Calculated properties

HSEsol gives B2AsSb (R3m, #160) ([0001] axis strained uniaxially by +1%) a calculated VBM–CBM gap of 1.20 eV.